r2SCAN gives orthorhombic AcNb$_3$O$_9$ in P2$_1$2$_1$2$_1$ a net magnetic moment μ of 0.00 Bohr magnetons per atom.

r2SCAN gives the (211) surface of Sr2CoAlO6 in Fm-3m a surface formation energy of 1.07 J m⁻².

r2SCANh predicts that Rb32ThTi7O32 in P1 has a calculated E$_g$ of 3.62 eV.

a hydrogen-like model (on r2SCAN's band mass) predicts that interstitial H in α-Ga2O3 in R-3c (remark: a hydrogen-like estimate) has a donor ionization energy ΔE$_D$ from the conduction band edge of 0.02 eV and an energy separation between the deepest defect level and the nearest band edge of 0.02 eV.

r2SCAN gives cubic Ta$_3$Co$_{20}$B$_6$ in Fm$\bar{3}$m (elements: metals) a lowest energy change on exchanging the positions of two dissimilar atoms of 0.81 eV.

r2SCAN predicts that La3NiBi in Pnma has a D$_{calc}$ of 7.31 g/cm3, an E$_{hull}$ (compound itself excluded from the hull) of -23 meV/atom, an atomisation energy per atom of 4.43 eV atom⁻¹ and an electronic DOS g(E$_F$) of 0.28 per eV per atom.

HSEsol gives monoclinic In$_{16}$SnSe$_8$S$_{15}$ in Cm a net magnetic moment μ of 0.00 Bohr magnetons per atom.

PBEsol predicts that hexagonal HfVAlC in P6$_3$mc has a net magnetic moment μ of 0.00 Bohr magnetons per atom.

r2SCAN0 gives tetragonal BaCa$_7$Te$_8$F$_{48}$ in I4mm a net magnetic moment μ of 0.00 Bohr magnetons per atom.

r2SCAN+rVV10 gives Mn4Fe(OH)10F9·2H2O in P1 a heat of formation of -1.67 eV atom⁻¹.

r2SCAN gives orthorhombic LuAlO$_3$ (LuAP) in Pnma a hole self-trapping energy of 0.46 eV and a depth of the in-gap state of the self-trapped hole of 1.40 eV.

r2SCAN predicts that orthorhombic HfSn$_3$O$_8$ in Pmn2$_1$ has a bulk modulus K of 212 GPa.

r2SCAN gives tetragonal Cs$_2$CaSiO$_4$ in I$\bar{4}$ a calculated E$_g$ of 4.50 eV.

r2SCAN gives orthorhombic Ta$_2$FeOsAl$_2$ in Cmcm a heat of formation of -0.39 eV atom⁻¹.

r2SCAN gives Ca5GdF12 in R32 (remark: the magnetic order is undecided) a maximum magnetic moment on an individual atom of 6.30 Bohr magnetons, a magnetisation μ$_{0M}$ of 0.32 T and an abs(P(E$_F$)) of 59 %.

r2SCAN+rVV10 gives monoclinic AsSeF in P2$_1$/c an average volume per atom of 20.8 Å³ per atom.

r2SCAN predicts that monoclinic Sr$_7$EuMg$_8$O$_{16}$ in Pm has a heat of formation of -2.88 eV atom⁻¹.

PBEsol predicts that a (001)-oriented surface of MoPt2-type WPt$_2$ has a workfunction of 5.56 eV.

r2SCAN gives rhombohedral Ca$_2$Sn$_3$GeP$_4$ in R$\bar{3}$m a heat of formation of -0.38 eV atom⁻¹.

r2SCAN gives Sr4Al2Sb2Se3 in R-3m a D$_{calc}$ of 4.38 g/cm3, an E$_{hull}$ (compound itself excluded from the hull) of 18 meV/atom and an atomisation energy per atom of 4.01 eV atom⁻¹.

HSE06 with spin-orbit coupling where it matters, over all directions predicts that LT-zirconium molybdate has a m$_e$* of 0.99 m_e.

r2SCAN gives orthorhombic LaAc$_2$GaN$_3$ in Cmc2$_1$ a heat of formation of -1.23 eV atom⁻¹.

PBEsol predicts that the (210) surface of Pt2GeSi in P21/m has a workfunction of 5.06 eV.

r2SCAN gives Zn4AlAsS4 in I-4 a net magnetic moment μ of 0.00 Bohr magnetons per atom.